First-principles data

r2SCAN+D3(BJ) predicts that Hf6SnBi2 in P-62m has a density of states within about 0.2 eV of the Fermi level of 0.361 states/eV per atom. PBEsol+D3 gives KAgO2 in Pmmm (-3% biaxial strain in the (001) plane) a computed smallest direct gap of 1.337 eV.